Computed values

- Ti4GaSn [C2/m]: rev-vdW-DF2 volume 17.1 Å³/atom
- orthorhombic Cu2GeSe3, ε_biax = +1% in the (001) plane, all other strains zero: AM05 density of states within about 0.2 eV of the Fermi level 0.159 states/eV per atom
- CaMgSbH [P4/nmm]: hybrid DFT (HSE06) volume 21.0 Å³/atom
- 1T-NbTe2, 1 GPa: r2SCAN+D3(BJ) lowest optical phonon at the zone centre (negative if imaginary) 114.3 cm⁻¹
- Sn2TaSe4Te2 [C2/m], (001) biaxial strain, ε = -0.5%: rVV10 volume 28.2 Å³/atom
- ScAlF6 [Fm-3m]: PET-MAD-S 1.6 (machine-learned potential) (remark: without LO-TO splitting) highest zone-center phonon frequency 681 cm-1
- ordered Rb0.5K0.5ZnAs [P-3m1], with the lattice vectors of RbKZn2P2: M06-SX calculated smallest direct gap 1.134 eV
- hcp Pt [P63/mmc]: DFT-PBEsol (remark: without LO-TO splitting) highest zone-center phonon frequency 183 cm-1
- ordered In0.75Ga0.25P0.5Sb0.5 [C2/m], with the lattice vectors of In3GaAs2Sb2: DFT (r2SCAN) density of states within about 0.2 eV of the Fermi level 0.453 states/eV per atom
- MgSn5 [P-62m], +2.25% uniaxial strain along [0001]: OFR2 volume 25.6 Å³/atom
- Y3Zn2CdIn6 [C2/m], uniaxially strained by +2% along [010]: DFT-PBEsol calculated band gap 0.00 eV
- WAu3 [Pmmm], on the lattice of WPt3: PET-OMAD-S (machine-learned potential) lowest optical phonon at the zone centre (negative if imaginary) 81.03 cm⁻¹